DFT results

trigonal CaGe₄O₉ (space group #150), (022̄1) surface plane / r2SCAN meta-GGA / surface energy σ 1.02 J m⁻²
hexagonal Zr₆PtSb₂ (space group #189) / r2SCAN meta-GGA / formation energy -0.82 eV/atom